Simulation summary

HF-induced splitting of the Si–N bond in a water-solvated silicon nitride cluster (Si(NH2)(OH)2-NH2), with 3 extra explicit water molecules and 1 M etchant, via an associative route by ωB97M-V/SMD//B3LYP-D4 (remark: this method missed its lab check) => electronic energy change on forming the reactant complex from the isolated reactants -70.8 kJ mol⁻¹, ΔE‡_el (separated reactants → TS1, Si-F bond formation) -47.9 kJ mol⁻¹, electronic energy of the intermediate adduct with respect to the isolated reactants -121.5 kJ mol⁻¹, second-step (Si–N bond scission) transition-state electronic energy relative to the reactants at infinite separation -82.3 kJ mol⁻¹, electronic energy of the post-reaction complex with respect to the separated reactants -161.6 kJ mol⁻¹
HF-promoted aqueous hydrolysis of the Si-Si bond of Si(SiH3)F2-SiH3 (Si cluster model), with 3 extra explicit water molecules and 1 M etchant, via an associative route by ωB97M-V/SMD//B3LYP-D4 (remark: this method missed its lab check) => electronic energy change on forming the reactant complex from the isolated reactants -30.9 kJ mol⁻¹, ΔE_elec of TS1 (Si–O formation, H transfer) vs. separated reactants 2.1 kJ mol⁻¹, electronic energy of the first intermediate (adduct) relative to the separated reactants -26.7 kJ mol⁻¹, ΔE_el(TS2, Si–Si cleavage) vs. separated reactants 37.8 kJ mol⁻¹, electronic energy change from the isolated reactants to the second intermediate (bond cleaved, center bearing a new group) 34.2 kJ mol⁻¹, ΔE_elec of the third TS (4 H transfers) relative to the isolated reactants 43.7 kJ mol⁻¹
aqueous cleavage of the Si-O bond of Si(OH)3-OCH3 (a cluster model of deposited SiO2) by acid hydrolysis with H3O⁺, with 3 extra explicit water molecules and 1 M etchant, via an associative route by ωB97M-V/SMD//B3LYP-D4 (remark: this method missed its lab check; probably too high, as the hydronium must stay beside the bond) => electronic energy change on forming the reactant complex from the isolated reactants -43.5 kJ mol⁻¹, ΔE_elec of TS1 (Si–O formation, H transfer) vs. separated reactants -3.0 kJ mol⁻¹, electronic energy of the intermediate adduct with respect to the isolated reactants -12.0 kJ mol⁻¹, electronic energy ΔE_el of the second TS (H transfer with rupture of the Si–O bond) referenced to the infinitely separated reactants -3.3 kJ mol⁻¹, electronic energy of the post-reaction complex with respect to the separated reactants -45.0 kJ mol⁻¹
the aqueous cleavage of the Si-H bond of Si(SiH3)(OH)2-H (a cluster model of silicon) by HF, 3 further explicit waters, etchant at 1 mol/L, associative path by ωB97M-V/SMD//B3LYP-D4 (remark: this method missed its lab check) => electronic energy change on forming the reactant complex from the isolated reactants -37.2 kJ mol⁻¹, ΔE_elec of TS1 (Si–F formation, H transfer) vs. separated reactants -6.0 kJ mol⁻¹, electronic energy of the intermediate adduct with respect to the isolated reactants -18.4 kJ mol⁻¹, electronic energy of TS2 (Si–H bond cleavage and H transfer) relative to separated reactants 8.5 kJ mol⁻¹, electronic energy of the post-reaction complex with respect to the separated reactants -120.8 kJ mol⁻¹
wet-chemical scission of the organosilicate low-k model compound Si(CH3)3–OSiH3 at its Si–O bond by OH⁻ plus N(CH3)4⁺ in aqueous medium, extra explicit H2O: 3, etchant: 1 mol/L, preassociated, mechanism: associative by ωB97M-V/SMD//B3LYP-D4 (remark: this method missed its lab check) => electronic energy change on forming the reactant complex from the isolated reactants -33.0 kJ mol⁻¹, ΔE‡_el (separated reactants → TS1, Si-O bond formation) 4.0 kJ mol⁻¹, electronic energy of the intermediate adduct with respect to the isolated reactants -12.1 kJ mol⁻¹, second-step (Si–O bond scission) transition-state electronic energy relative to the reactants at infinite separation -0.7 kJ mol⁻¹, electronic energy of the post-reaction complex with respect to the separated reactants -71.3 kJ mol⁻¹
aqueous cleavage of the P-O bond of [PH(O)2-OCH2CH3]⁻ by acid hydrolysis with H3O⁺, with 3 extra water molecules treated explicitly, 1 mol L⁻¹ etchant, direct pathway involving no adduct by ωB97M-V/SMD//B3LYP-D4 (remark: this method missed its lab check) => electronic energy change on forming the reactant complex from the isolated reactants -67.8 kJ mol⁻¹, electronic energy of the transition state relative to the separated reactants (P-O forms, P-O breaks and 2 H transfers) 35.1 kJ/mol, electronic energy of the post-reaction complex with respect to the separated reactants -75.6 kJ mol⁻¹
attack of aqueous HF that severs the Zn–O bond of Zn(OH)(H2O)2–OZn(OH)(H2O)2 (a molecular model of indium, gallium, zinc or tin oxides such as IGZO or ITO), 3 additional explicit H₂O, etchant at 1 mol L⁻¹, path starting with binding of the new group at the metal center by ωB97M-V/SMD//B3LYP-D4 (remark: this method missed its lab check; includes the metal's uptake of water; the metal may hold too few waters; forms with a further bridge, which can be much lower, were left out) => electronic energy change on forming the reactant complex from the isolated reactants -106.8 kJ mol⁻¹, ΔE‡_el (separated reactants → TS1, Zn-F bond formation) -86.8 kJ mol⁻¹, reaction intermediate electronic energy (bond not yet cleaved, incoming non-water group coordinated to the metal, zero at infinitely separated reactants) -110.4 kJ mol⁻¹, second-step (Zn–O bond scission) transition-state electronic energy relative to the reactants at infinite separation -76.6 kJ mol⁻¹, electronic energy of the post-reaction complex with respect to the separated reactants -91.3 kJ mol⁻¹
the aqueous cleavage of the Si-Sn bond of SiF3-SnH3 (a cluster model of SiGeSn) by OH⁻, 3 further explicit waters, etchant at 1 mol/L, associative path by ωB97M-V/SMD//B3LYP-D4 (remark: this method missed its lab check) => electronic energy change on forming the reactant complex from the isolated reactants -20.5 kJ mol⁻¹, electronic energy of the first intermediate (adduct) relative to the separated reactants -145.3 kJ mol⁻¹, second-step (Si–Sn bond scission) transition-state electronic energy relative to the reactants at infinite separation -115.8 kJ mol⁻¹, electronic energy change from the isolated reactants to the second intermediate (bond cleaved, center bearing a new group) -136.9 kJ mol⁻¹, electronic energy of the third transition state (formation of the Si–O bond) with respect to the isolated reactants -127.3 kJ mol⁻¹, electronic energy of the third intermediate relative to the separated reactants (with the bond broken and a new group on the center) -153.6 kJ/mol
aqueous Si–Si oxidation with HO2⁻ as the oxidant at the SiH(OH)-Si edge unit of a Si(100) cluster model (ten-atom Si cage, dangling bonds saturated with hydrogen), extra explicit H2O: 3, etchant: 1 mol/L, reaction type: multistep oxidation by ωB97M-V/SMD//B3LYP-D4 (remark: this method missed its lab check) => electronic energy change on forming the reactant complex from the isolated reactants -78.6 kJ mol⁻¹, ΔE‡_el (separated reactants → TS1, Si-O bond formation) -42.2 kJ mol⁻¹, electronic energy of the intermediate adduct with respect to the isolated reactants -71.9 kJ mol⁻¹, electronic energy of the second transition state relative to the separated reactants (Si-O forms, Si-Si breaks, O-O breaks and H transfer) -54.5 kJ/mol, electronic energy of the post-reaction complex with respect to the separated reactants -579.1 kJ mol⁻¹
aqueous scission of the germanium–silicon bond in Ge(SiH3)(OH)2-SiH3 (a molecular model for SiGe) by HF in the presence of H3O⁺, extra explicit H2O: 3, etchant: 1 mol/L, preassociated, mechanism: associative by ωB97M-V/SMD//B3LYP-D4 (remark: this method missed its lab check) => electronic energy change on forming the reactant complex from the isolated reactants -52.4 kJ mol⁻¹, ΔE_elec of TS1 (Ge–F formation, H transfer) vs. separated reactants -40.6 kJ mol⁻¹, electronic energy of the first intermediate (adduct) relative to the separated reactants -69.8 kJ mol⁻¹, electronic energy ΔE_el of the second TS (H transfer with rupture of the Ge–Si bond) referenced to the infinitely separated reactants 94.7 kJ mol⁻¹, electronic energy change from the isolated reactants to the second intermediate (bond cleaved, center bearing a new group) 90.1 kJ mol⁻¹, ΔE_elec of the third TS (2 H transfers) relative to the isolated reactants 98.9 kJ mol⁻¹
OH⁻ attack on the phosphosilicate glass (PSG) model cluster Si(OH)3-OPO(OH)2 in water with rupture of the Si–O bond, with 3 extra explicit water molecules and 1 M etchant, via an associative route by ωB97M-V/SMD//B3LYP-D4 (remark: this method missed its lab check) => electronic energy change on forming the reactant complex from the isolated reactants -179.8 kJ mol⁻¹, ΔE_elec of TS1 (Si–O formation, H transfer) vs. separated reactants -124.4 kJ mol⁻¹, electronic energy of the intermediate adduct with respect to the isolated reactants -146.8 kJ mol⁻¹, second-step (Si–O bond scission) transition-state electronic energy relative to the reactants at infinite separation -136.9 kJ mol⁻¹, electronic energy of the post-reaction complex with respect to the separated reactants -172.9 kJ mol⁻¹
Si–O bond scission in aqueous Si(OSiH3)3-OSiH3, a molecular model of SiO2, by H2O with the aid of H3PO4, with 3 extra water molecules treated explicitly, 1 mol L⁻¹ etchant, direct pathway involving no adduct by ωB97M-V/SMD//B3LYP-D4 (remark: this method missed its lab check) => electronic energy change on forming the reactant complex from the isolated reactants -38.6 kJ mol⁻¹, electronic energy of the transition state relative to the separated reactants (Si-O forms, Si-O breaks and 4 H transfers) 33.9 kJ/mol, electronic energy of the post-reaction complex with respect to the separated reactants -35.1 kJ mol⁻¹
GeH2(OH)-GeH3 + CH3COOOH reaction (aqueous Ge-Ge oxidation, cluster model of Ge), extra explicit H2O: 3, etchant: 1 mol/L, reaction type: multistep oxidation by ωB97M-V/SMD//B3LYP-D4 (remark: this method missed its lab check) => electronic energy change on forming the reactant complex from the isolated reactants -35.4 kJ mol⁻¹, E_elec rel. to isolated reactants (TS1, Ge-O formation, 4 × H transfer) 25.9 kJ mol⁻¹, electronic energy of the intermediate adduct with respect to the isolated reactants -36.2 kJ mol⁻¹, electronic energy of the post-reaction complex with respect to the separated reactants -422.2 kJ mol⁻¹
oxidative attack of CH3C(O)OOH on the Ge–H bond of the SiGe model cluster GeH2(SiH3)-H in aqueous solution, one-step oxidation, [etchant] = 1 M, 3 extra explicit H2O by ωB97M-V/SMD//B3LYP-D4 (remark: this method missed its lab check) => electronic energy change on forming the reactant complex from the isolated reactants -27.6 kJ mol⁻¹, electronic energy of the post-reaction complex with respect to the separated reactants -397.9 kJ mol⁻¹
the aqueous cleavage of the Si-O bond of Si(OH)3-OSiH3 (a cluster model of SiO2) by HF2⁻, no further explicit waters, etchant at 1 mol/L, associative path by ωB97M-V/SMD//B3LYP-D4 (remark: this method missed its lab check; with so few waters the separated reactants lie too high, so the etchant seems too reactive) => electronic energy change on forming the reactant complex from the isolated reactants -48.3 kJ mol⁻¹, ΔE‡_el (separated reactants → TS1, Si-F bond formation) -23.9 kJ mol⁻¹, electronic energy of the intermediate adduct with respect to the isolated reactants -44.4 kJ mol⁻¹, electronic energy ΔE_el of the second TS (H transfer with rupture of the Si–O bond) referenced to the infinitely separated reactants -21.6 kJ mol⁻¹, electronic energy of the post-reaction complex with respect to the separated reactants -77.0 kJ mol⁻¹
Si–Si bond cleavage in the SiGe cluster model SiH(GeH3)2-SiH3 by OH⁻ in aqueous solution, with 3 extra explicit water molecules and 1 M etchant, via an associative route by ωB97M-V/SMD//B3LYP-D4 (remark: this method missed its lab check) => electronic energy change on forming the reactant complex from the isolated reactants -22.9 kJ mol⁻¹, ΔE‡_el (separated reactants → TS1, Si-O bond formation) -15.4 kJ mol⁻¹, electronic energy of the first intermediate (adduct) relative to the separated reactants -37.7 kJ mol⁻¹, ΔE_el(TS2, Si–Si cleavage) vs. separated reactants 0.0 kJ mol⁻¹, electronic energy change from the isolated reactants to the second intermediate (bond cleaved, center bearing a new group) -14.6 kJ mol⁻¹, electronic energy of the third saddle point (H transfer) relative to the separated-reactant limit -8.1 kJ mol⁻¹
H3PO4-induced splitting of the Si–N bond in a water-solvated silicon nitride cluster (Si(OH)F2-NHSiH3), with 3 extra explicit water molecules and 1 M etchant, via an associative route by ωB97M-V/SMD//B3LYP-D4 (remark: this method missed its lab check) => electronic energy change on forming the reactant complex from the isolated reactants -44.3 kJ mol⁻¹, ΔE‡_el (separated reactants → TS1, Si-O bond formation) -40.5 kJ mol⁻¹, electronic energy of the first intermediate (adduct) relative to the separated reactants -57.2 kJ mol⁻¹, electronic energy ΔE of the second TS (transfer of H) measured from the separated reactants -42.3 kJ mol⁻¹, electronic energy of the second intermediate (adduct) relative to the isolated reactants -77.2 kJ mol⁻¹, electronic energy of the post-reaction complex with respect to the separated reactants -98.1 kJ mol⁻¹
aqueous oxidation of the Si-Si bond of Si(GeH3)2(OH)-SiH3 (a cluster model of SiGe) by HO2⁻, extra explicit H2O: 3, etchant: 1 mol/L, reaction type: multistep oxidation by ωB97M-V/SMD//B3LYP-D4 (remark: this method missed its lab check) => electronic energy change on forming the reactant complex from the isolated reactants -73.8 kJ mol⁻¹, ΔE‡_el (separated reactants → TS1, Si-O bond formation) -45.6 kJ mol⁻¹, electronic energy of the intermediate adduct with respect to the isolated reactants -67.7 kJ mol⁻¹, electronic energy of the second transition state relative to the separated reactants (Si-O forms, Si-Si breaks, O-O breaks and 2 H transfers) -32.5 kJ/mol, electronic energy of the post-reaction complex with respect to the separated reactants -595.0 kJ mol⁻¹
oxidation of the Si-Si bond in the SiGe cluster model SiH2(OH)-Si(GeH3)3 by aqueous H2O2, extra explicit H2O: 3, etchant: 1 mol/L, reaction type: multistep oxidation by ωB97M-V/SMD//B3LYP-D4 (remark: this method missed its lab check) => electronic energy change on forming the reactant complex from the isolated reactants -43.0 kJ mol⁻¹, E_elec rel. to isolated reactants (TS1, Si-O formation, 2 × H transfer) 15.0 kJ mol⁻¹, electronic energy of the first intermediate (adduct) relative to the separated reactants 13.9 kJ mol⁻¹, relative electronic energy of TS2 (2 H transfers, separated reactants as zero) 11.7 kJ mol⁻¹, electronic energy of the second intermediate (adduct) relative to the isolated reactants -26.4 kJ mol⁻¹, electronic energy of the third transition state relative to the separated reactants (Si-O forms, Si-Si breaks, O-O breaks and 2 H transfers) 36.6 kJ/mol
OH⁻-induced Si–Si bond breaking in water at SiF-Si underneath the dimer of the H-passivated Si9 cage mimicking Si(100), with 3 extra explicit water molecules and 1 M etchant, via an associative route by ωB97M-V/SMD//B3LYP-D4 (remark: this method missed its lab check) => electronic energy change on forming the reactant complex from the isolated reactants -25.2 kJ mol⁻¹, ΔE_elec of TS1 (Si–O formation, H transfer) vs. separated reactants -18.7 kJ mol⁻¹, electronic energy of the first intermediate (adduct) relative to the separated reactants -101.0 kJ mol⁻¹, ΔE_el(TS2, Si–Si cleavage) vs. separated reactants -70.0 kJ mol⁻¹, electronic energy change from the isolated reactants to the second intermediate (bond cleaved, center bearing a new group) -81.1 kJ mol⁻¹, electronic energy of the third saddle point (H transfer) relative to the separated-reactant limit -59.0 kJ mol⁻¹
HF-induced splitting of the Si–N bond in a water-solvated silicon nitride cluster (Si(NH2)2(OH)-NH2), with 3 extra explicit water molecules and 1 M etchant, via an associative route by ωB97M-V/SMD//B3LYP-D4 (remark: this method missed its lab check) => electronic energy change on forming the reactant complex from the isolated reactants -68.1 kJ mol⁻¹, ΔE‡_el (separated reactants → TS1, Si-F bond formation) -44.7 kJ mol⁻¹, electronic energy of the first intermediate (adduct) relative to the separated reactants -116.0 kJ mol⁻¹, electronic energy of the second intermediate (adduct) relative to the isolated reactants -121.3 kJ mol⁻¹, second-step (Si–N bond scission) transition-state electronic energy relative to the reactants at infinite separation -82.9 kJ mol⁻¹, electronic energy of the post-reaction complex with respect to the separated reactants -160.3 kJ mol⁻¹
reaction in which HOCl in water oxidizes the silicon–germanium bond of the SiGe model cluster Si(GeH3)(OH)2-GeH3, extra explicit H2O: 3, etchant: 1 mol/L, reaction type: multistep oxidation by ωB97M-V/SMD//B3LYP-D4 (remark: this method missed its lab check) => electronic energy change on forming the reactant complex from the isolated reactants -39.5 kJ mol⁻¹, ΔE_elec of TS1 (Si–O formation, H transfer) vs. separated reactants 9.8 kJ mol⁻¹, electronic energy of the intermediate adduct with respect to the isolated reactants 6.1 kJ mol⁻¹, electronic energy of the second transition state relative to the separated reactants (Ge-O forms, Si-Ge breaks and O-Cl breaks) 22.2 kJ/mol, electronic energy of the post-reaction complex with respect to the separated reactants -464.6 kJ mol⁻¹
water-induced Ge–Sn bond scission in aqueous GeH2(OH)-SnH3 (a molecular model of GeSn), +3 explicit H2O, pure H2O, direct, no adduct by ωB97M-V/SMD//B3LYP-D4 (remark: this method missed its lab check) => electronic energy change on forming the reactant complex from the isolated reactants -30.8 kJ mol⁻¹, electronic energy of the first transition state relative to the separated reactants (Ge-O forms and Ge-Sn breaks) 84.4 kJ/mol, electronic energy ΔE of the intermediate (scissile bond broken, incoming group attached to the center) with respect to the free reactants 64.5 kJ mol⁻¹, electronic energy ΔE of the second TS (transfer of H) measured from the separated reactants 83.5 kJ mol⁻¹, electronic energy of the post-reaction complex with respect to the separated reactants -11.0 kJ mol⁻¹
aqueous cleavage of the Ge-S bond of Ge(OH)3-SGeH3 (a cluster model of sulfur-passivated germanium) by acid hydrolysis with H3O⁺, with 3 extra explicit water molecules and 1 M etchant, via an associative route by ωB97M-V/SMD//B3LYP-D4 (remark: this method missed its lab check; probably too high, as the hydronium must stay beside the bond) => electronic energy change on forming the reactant complex from the isolated reactants -43.0 kJ mol⁻¹, E_elec rel. to isolated reactants (TS1, Ge-O formation, 2 × H transfer) 37.9 kJ mol⁻¹, electronic energy of the intermediate adduct with respect to the isolated reactants 20.6 kJ mol⁻¹, electronic energy ΔE_el of the second TS (H transfer with rupture of the Ge–S bond) referenced to the infinitely separated reactants 31.5 kJ mol⁻¹, electronic energy of the post-reaction complex with respect to the separated reactants -9.4 kJ mol⁻¹